Bi4V2O11 in P-1, no. 2, substitutional Cl on the O site (Cl_O), 2i, frac. coords. 0.02 0.76 0.49, growth conditions minimizing the defect's E_form; r2SCAN with HSE06 band edges (remark: further charges may be stable); formation energy E_f of the defect with charge +1 for a Fermi level at the top of the valence band: -0.56 eV
BaBPO5 in P3221, Ge on B's site, in the growth that favours it most; r2SCAN with HSE06 band edges (remark: further charges may be stable); formation energy E_f of the defect with charge +1 for a Fermi level at the top of the valence band: -1.80 eV
luzonite Ga0.75Al0.25As, substitutional Mn on the Ga site (MnGa), in the growth environment that most promotes this defect; r2SCAN with HSE06 band edges; formation energy E_f of the defect with charge +1 for a Fermi level at the top of the valence band: 1.54 eV; formation energy E_f of the defect with charge 0 for a Fermi level at the top of the valence band: 1.22 eV; formation energy E_f of the defect with charge -1 for a Fermi level at the top of the valence band: 1.42 eV
monoclinic Ba2BiTaO6, interstitial H (H_i), in the growth environment that most promotes this defect; r2SCAN with HSE06 band edges (remark: The perfect crystal gains by a distortion that a defect or a carrier set off in another calculation, so it is probably unstable at 0 K, and these numbers are for the undistorted form); formation energy E_f of the defect with charge +1 for a Fermi level at the top of the valence band: -0.46 eV
triclinic WO3 in P-1, Ta on W's site, site 2i at 0.25 0.53 0.72, in the growth that favours it most; r2SCAN with HSE06 band edges; formation energy E_f of the defect with charge 0 for a Fermi level at the top of the valence band: 1.94 eV; formation energy E_f of the defect with charge -1 for a Fermi level at the top of the valence band: 2.60 eV
H-type La2Si2O7, interstitial O (O_i), in the growth environment that most promotes this defect; r2SCAN with HSE06 band edges; formation energy E_f of the defect with charge +2 for a Fermi level at the top of the valence band: 0.39 eV; formation energy E_f of the defect with charge +1 for a Fermi level at the top of the valence band: 0.88 eV
scheelite HfGeO4, substitutional Tb on the Hf site (TbHf), in the growth environment that most promotes this defect; r2SCAN with HSE06 band edges; formation energy E_f of the defect with charge 0 for a Fermi level at the top of the valence band: 1.93 eV; formation energy E_f of the defect with charge -1 for a Fermi level at the top of the valence band: 2.86 eV
CdPtGeO5 in C2/c, no. 15, substitutional Li on the Cd site (LiCd), chemical potentials set by the host's decomposition products; r2SCAN with HSE06 band edges (remark: further charges may be stable); formation energy E_f of the defect with charge 0 for a Fermi level at the top of the valence band: 0.70 eV; formation energy E_f of the defect with charge -1 for a Fermi level at the top of the valence band: 1.29 eV